VMo2Se6 (#8), neutral selenium vacancy defect (Va_Se) (site 5 of 6), calculated in a cell of 27 atoms by rVV10 → density of states within about 0.4 eV of the Fermi level 0.399 states/eV per atom, net spin moment of the cell 0.000 μB, largest spin moment on one atom 0.000 μB
Al3TiN4(100) surface (#139), slab thickness = 4.1 Å by HSE03 → work function 2.11 eV
BiSnAu2(100) surface (#59), slab thickness = 8.8 Å by vdW-DF3-opt1 → work function 4.51 eV
Ga4Cr (#229), neutral chromium vacancy defect (Vac_Cr), 25-atom host supercell, Ga-rich regime by PBEsol → formation energy 2.39 eV
In3Te (Pnma), (110) surface, 8.8 Å film by LDA → theoretical band gap 0.00 eV
CdBr2 (R-3m), sheet, 4 layers by HSE12s → electron affinity 3.88 eV
Sn3Pb3Cd2S8 (#25) by r2SCAN → mean distance from Cd to its 6 nearest neighbours 2.815 Å
MnRb2Se2 (#72), iron dopant on a manganese site (Fe_Mn), 1 of 6 replaced by HSE03 (remark: not the ground state) → theoretical widest gap near the Fermi level 2.401 eV, theoretical gap between filled and empty levels 2.401 eV, net spin moment of the cell 29 μB, largest spin moment on one atom 4.462 μB